Computed values

| formula | case | method | remark | result |
|---|---|---|---|---|
| β-Si3N4(0001) with 6.0 NH2 and 6.0 NH per nm² | C atom (in a molecule with no bond to the surface; bonded to 4 C) of intact adsorbed dicobalt hexacarbonyl tert-butylacetylene, coverage 0.67 per nm² | HSE06 ΔSCF on r²SCAN+rVV10 geometries | its lab check passed, but had no case like this | binding energy Eb of the carbon 1s level with respect to the vacuum level of the surface without adsorbates (calibrated to one measured line) 290.28 eV |
| α-cristobalite SiO2(101) with 2.4 OSiMe3 and 2.4 OH per nm² | surface C atom (bonded to 3 H, and to B of the adsorbate; 0.5 Å below the adsorbate-free surface's top heavy atom) beside reacted BH3 (turned into CH6B (with CH3 from the slab, on Si)), coverage 0.61 per nm² | r²SCAN ΔSCF on r²SCAN+rVV10 geometries | its lab check passed, but had no case like this; one of several forms of this termination; other products may be lower | binding energy Eb of the carbon 1s level with respect to the vacuum level of the surface without adsorbates (calibrated to one measured line) 288.93 eV |
| p(2×1)-O/W(110) (0.5 ML, threefold hollow) | C atom (in C2H5; bonded to 3 H and C) of the adsorbed product of the step ZnEt2 → ZnEt* + Et*, θ = 0.88 nm⁻² | r²SCAN ΔSCF on r²SCAN+rVV10 geometries | its lab check passed, but had no case like this; the product may have lower forms | C 1s BE (vs. EF, one-point calibration to experiment) 284.13 eV |
| bare monoclinic HfO2(-111) | C atom (in C9H17N2Zr; bonded to 3 H and N; 1.6 Å above the adsorbate-free surface's top heavy atom) of the adsorbed product of the step ZrCp(NMe2)3 → Zr(C5H5)(NMe2)2* + NMe2*, coverage 0.76 per nm² | HSE06 ΔSCF on r²SCAN+rVV10 geometries | its lab check passed, but had no case like this; the product may have lower forms | binding energy Eb of the carbon 1s level with respect to the vacuum level of the surface without adsorbates (calibrated to one measured line) 291.12 eV |
| hydroxylated α-Al2O3(0001), with 15.3 bridging OH per nm² | C atom (in a molecule with no bond to the surface; bonded to 3 H and Si; one of 2 alike) of intact adsorbed SiMe2(NMe2)2, coverage 0.73 per nm² | PBEsol ΔSCF on r²SCAN+rVV10 geometries | its lab check passed, but had no case like this | binding energy Eb of the carbon 1s level with respect to the vacuum level of the surface without adsorbates (calibrated to one measured line) 288.96 eV |
| hydroxylated ZnO(10-10) surface of wurtzite with 3.0 terminal OH, 3.0 bridging OH and 3.0 H2O molecules per nm² | C atom (in C9H24HfN3; bonded to 3 H and C; one of 3 alike) of the adsorbed product of the step O-H* + Hf(NEtMe)4 → O-Hf(NEtMe)3* + HNEtMe, θ = 0.75 nm⁻² | PBEsol ΔSCF on r²SCAN+rVV10 geometries | its lab check passed, but had no case like this; the product may have lower forms | binding energy Eb of the carbon 1s level with respect to the vacuum level of the surface without adsorbates (calibrated to one measured line) 289.06 eV |
| distorted cubic TaN(100) without adsorbates | C atom (bonded to 3 H and C; one of 3 alike) of intact adsorbed GaEt3, θ = 0.65 nm⁻² | r²SCAN ΔSCF on r²SCAN+rVV10 geometries | its lab check passed, but had no case like this; the thin slab distorts; the surface is metastable, as it has a lower form; the slab is probably too thin, so it may be 0.4 eV off | C 1s BE (vs. EF, one-point calibration to experiment) 285.50 eV |